| crystal | symmetry | functional | result |
|---|---|---|---|
| Br9CaCs3Hg2 | P-3m1 | r2SCAN+rVV10 | electric field gradient Vzz at Hg -0.156 ×10²¹ V/m²; (Vxx − Vyy)/Vzz at the Hg site 0.00 |
| Pd12PtSb3 | P4/mmm | r²SCAN | electric field gradient Vzz at Pt -9.65 ×10²¹ V/m²; (Vxx − Vyy)/Vzz at the Pt site 0.00 |
| Br6IrK2Tl | R-3 | r2SCAN+rVV10 | electric field gradient Vzz at Ir -1.42 ×10²¹ V/m²; (Vxx − Vyy)/Vzz at the Ir site 0.00; magnitude of e²qQ/h at the Ir site 28.1 MHz; max. NQR freq. (Ir) 14.0 MHz |
| Ru5PtAl6 | Immm | r²SCAN | electric field gradient Vzz at Pt -4.70 ×10²¹ V/m²; (Vxx − Vyy)/Vzz at the Pt site 0.87 |
| Ca5In | C2/m | r²SCAN | electric field gradient Vzz at In 5.01 ×10²¹ V/m²; (Vxx − Vyy)/Vzz at the In site 0.70; magnitude of e²qQ/h at the In site 93.6 MHz; max. NQR freq. (In) 15.0 MHz |
| Ca5GePt2 | I4/mcm | r²SCAN | electric field gradient Vzz at Pt -19.8 ×10²¹ V/m²; (Vxx − Vyy)/Vzz at the Pt site 0.17 |
| MoPt4Rh4 | I4/mmm | r²SCAN | electric field gradient Vzz at Rh 0.24 ×10²¹ V/m²; (Vxx − Vyy)/Vzz at the Rh site 0.94 |
| CdF6Ir | R-3 | r²SCAN | electric field gradient Vzz at Ir 45.8 ×10²¹ V/m²; (Vxx − Vyy)/Vzz at the Ir site 0.00; magnitude of e²qQ/h at the Ir site 903 MHz; max. NQR freq. (Ir) 452 MHz |
| InNdPt4 | F-43m | r²SCAN | electric field gradient Vzz at Pt -30.3 ×10²¹ V/m²; (Vxx − Vyy)/Vzz at the Pt site 0.00 |
| Br6IrNa3 | P21/c | r2SCAN+rVV10 | electric field gradient Vzz at Ir 1.30 ×10²¹ V/m²; (Vxx − Vyy)/Vzz at the Ir site 0.77; magnitude of e²qQ/h at the Ir site 25.7 MHz; max. NQR freq. (Ir) 14.0 MHz |
| Ce2Ni3OsSi4 | P-4m2 | r²SCAN | electric field gradient Vzz at Os -11.2 ×10²¹ V/m²; (Vxx − Vyy)/Vzz at the Os site 0.00; magnitude of e²qQ/h at the Os site 232 MHz; max. NQR freq. (Os) 116 MHz |
| Au2SbAs | R-3m | r²SCAN | electric field gradient Vzz at Au 1.63 ×10²¹ V/m²; (Vxx − Vyy)/Vzz at the Au site 0.09; magnitude of e²qQ/h at the Au site 21.5 MHz; max. NQR freq. (Au) 10.8 MHz |
| Au2In2Mg5Rh | P4/mbm | r²SCAN | electric field gradient Vzz at Au 8.63 ×10²¹ V/m²; (Vxx − Vyy)/Vzz at the Au site 0.59; magnitude of e²qQ/h at the Au site 114 MHz; max. NQR freq. (Au) 60.3 MHz |
| Sc4Pd2AuZn | R-3m | r²SCAN | electric field gradient Vzz at Au 1.32 ×10²¹ V/m²; (Vxx − Vyy)/Vzz at the Au site 0.00 |
| HfNb2Pd5Pt4 | I4/mmm | r²SCAN | electric field gradient Vzz at Hf -11.3 ×10²¹ V/m²; magnitude of e²qQ/h at the Hf site 922 MHz; max. NQR freq. (Hf) 198 MHz |
| CoIr4Ru4 | I4/mmm | r²SCAN | electric field gradient Vzz at Ir 3.96 ×10²¹ V/m²; (Vxx − Vyy)/Vzz at the Ir site 0.39; magnitude of e²qQ/h at the Ir site 78.2 MHz; max. NQR freq. (Ir) 40.1 MHz |
| GaIrSrZn | R3m | r²SCAN | electric field gradient Vzz at Ir 21.5 ×10²¹ V/m²; (Vxx − Vyy)/Vzz at the Ir site 0.00 |
| AsIrP | P21/c | r²SCAN | electric field gradient Vzz at Ir 18.2 ×10²¹ V/m²; (Vxx − Vyy)/Vzz at the Ir site 0.71; magnitude of e²qQ/h at the Ir site 359 MHz; max. NQR freq. (Ir) 194 MHz |
| HgRbSmTe3 | Cmcm | r2SCAN+rVV10 | electric field gradient Vzz at Hg -12.5 ×10²¹ V/m²; (Vxx − Vyy)/Vzz at the Hg site 0.62 |
| Ge13Os4Sm3 | Pm-3n | r²SCAN | electric field gradient Vzz at Os 4.81 ×10²¹ V/m²; (Vxx − Vyy)/Vzz at the Os site 0.00; magnitude of e²qQ/h at the Os site 100 MHz; max. NQR freq. (Os) 50.1 MHz |
| SrAuGe | Pmmm | r²SCAN | electric field gradient Vzz at Au 44.0 ×10²¹ V/m²; (Vxx − Vyy)/Vzz at the Au site 0.22; magnitude of e²qQ/h at the Au site 581 MHz; max. NQR freq. (Au) 293 MHz; (Vxx − Vyy)/Vzz at the Ge site 0.45 |
| AuFe2Pt8 | C2/m | r²SCAN | electric field gradient Vzz at Au -4.12 ×10²¹ V/m²; (Vxx − Vyy)/Vzz at the Au site 0.21; magnitude of e²qQ/h at the Au site 54.5 MHz; max. NQR freq. (Au) 27.5 MHz |
| Cl8Ga2HgSn | R-3m | r2SCAN+rVV10 | electric field gradient Vzz at Hg -1.29 ×10²¹ V/m²; (Vxx − Vyy)/Vzz at the Hg site 0.00; magnitude of e²qQ/h at the Hg site 12.0 MHz; max. NQR freq. (Hg) 6.02 MHz |
| CoNi3Pt | P21/m | r²SCAN | electric field gradient Vzz at Pt -2.16 ×10²¹ V/m²; (Vxx − Vyy)/Vzz at the Pt site 0.66 |
| HgFe(SCN)4 | I-4 | r²SCAN | electric field gradient Vzz at Hg 10.2 ×10²¹ V/m²; (Vxx − Vyy)/Vzz at the Hg site 0.59; magnitude of e²qQ/h at the Hg site 95.6 MHz; max. NQR freq. (Hg) 50.5 MHz; (Vxx − Vyy)/Vzz at the Fe site 0.07 |
| Ir5La8Pt | I-4 | r²SCAN | electric field gradient Vzz at Pt -24.4 ×10²¹ V/m²; (Vxx − Vyy)/Vzz at the Pt site 0.00 |
| AuLa | Cmcm | r²SCAN | electric field gradient Vzz at Au 18.3 ×10²¹ V/m²; (Vxx − Vyy)/Vzz at the Au site 0.42 |
| Au6PtZn10 | P-31m | r²SCAN | electric field gradient Vzz at Pt -2.54 ×10²¹ V/m²; (Vxx − Vyy)/Vzz at the Pt site 0.00; electric field gradient Vzz at Au -11.7 ×10²¹ V/m²; (Vxx − Vyy)/Vzz at the Au site 0.38; magnitude of e²qQ/h at the Au site 155 MHz; max. NQR freq. (Au) 79.2 MHz |
| CsGdHgSe3 | Cmcm | r2SCAN+rVV10 | electric field gradient Vzz at Hg -19.0 ×10²¹ V/m²; (Vxx − Vyy)/Vzz at the Hg site 0.27; magnitude of e²qQ/h at the Hg site 178 MHz; max. NQR freq. (Hg) 89.9 MHz |
| AuIn4NiSr2 | Amm2 | r²SCAN | electric field gradient Vzz at Au 9.10 ×10²¹ V/m²; (Vxx − Vyy)/Vzz at the Au site 0.61 |
| AuBTi | Cmcm | r²SCAN | electric field gradient Vzz at Au -12.3 ×10²¹ V/m²; (Vxx − Vyy)/Vzz at the Au site 0.13 |
| AgFePt2 | R-3m | r²SCAN | electric field gradient Vzz at Pt 11.1 ×10²¹ V/m²; (Vxx − Vyy)/Vzz at the Pt site 0.00 |